Computed values

triclinic AlGaIn₃Sb₅ (P1, triclinic), P1 configuration, 47% heteroatomic pairs
functional: PBEsol
remark: doubtful: it includes the strain energy of another functional's geometry
configurational energy relative to the ordered Cm structure containing 37% unlike pairs: -2.339 meV per atom